W$_3$Ge$_2$ [I4/mmm, No. 139] was studied in r2SCAN, where its E$_f$ equals 0.09 eV per atom.
Within r2SCAN, Y7B [Cmcm] is found to have a mean atomic volume of 29.8 Å^3/atom.
Zr2Ta2Mn3 [P6/mmm] was studied in r2SCAN, where its ρ equals 9.73 g/cm^3, its E$_{hull}$ (compound itself excluded from the hull) equals 23 meV atom⁻¹, its atomisation energy per atom equals 5.37 eV per atom and its electronic density of states at the Fermi level N(E$_F$) equals 0.64 per eV per atom.
MgSe [P4222] was studied in a fit to the RPA's screening (on r2SCAN's bands), where its inverse screening length μ equals 1.11 Å⁻¹.
FeCuAsI [C2/m, No. 12] was studied in r2SCAN+rVV10, where its E$_f$ equals 0.00 eV per atom.
CrHf$_3$N$_3$ [P4/mmm, No. 123] was studied in r2SCAN, where its total magnetic moment per atom equals 0.00 μB per atom.
VCu [Cmme] was studied in r2SCAN, where its ρ equals 7.71 g/cm^3, its E$_{hull}$ (compound itself excluded from the hull) equals 25 meV atom⁻¹, its atomisation energy per atom equals 4.26 eV per atom and its electronic density of states at the Fermi level N(E$_F$) equals 0.82 per eV per atom.
PrZn$_3$MnN$_4$ [P2/m, No. 10] was studied in r2SCAN, where its ρ equals 6.70 g/cm^3, its E$_{hull}$ (compound itself excluded from the hull) equals 36 meV atom⁻¹ and its electronic density of states at the Fermi level N(E$_F$) equals 0.06 per eV per atom.
Within r2SCAN+U, CaFe8In4V2O24 [P-3m1] is found to have a bulk modulus B$_0$ of 159 GPa.
CuAuS$_2$ [C2/m, No. 12] was studied in r2SCANh, where its total magnetic moment per atom equals 0.00 μB per atom.
ZnHfO3 [Pc] was studied in r2SCAN, where its E$_f$ equals -2.91 eV per atom.
Within r2SCAN+rVV10, GeB$_2$Se$_5$ [Pmmn, No. 59] is found to have a mean atomic volume of 22.3 Å^3/atom.
Within a learned potential, on a structure that the potential relaxed and DFT didn't, HfTaMoAu [P4/nmm] is found to have a volume of the MLFF-optimized structure without DFT optimization of 17.68 Å^3/atom, a MLIP formation energy (MLIP-relaxed structure, no DFT relaxation) of -0.249 eV per atom and a machine-learned force field energy above the hull of competing phases (MLFF-optimised geometry, not optimised by DFT) of 123 meV atom⁻¹.
Within a learned potential, at 300 K with vibrations, on a structure that the potential relaxed and DFT didn't, Ni11Ir [P4/mmm] is found to have a finite-temperature volume V at 300 K (MLIP, vibrations included) of 11.15 Å^3/atom.
Within r2SCAN+rVV10, Ni$_2$Sc$_2$Te$_5$ [C2/m, No. 12] is found to have a mean atomic volume of 25.9 Å^3/atom.
Within the RPA on the volume (on r2SCAN's orbitals), CaY$_2$Te$_4$ [P2/m, No. 10] is found to have a V$_0$ (RPA) of 34.01 Å^3/atom.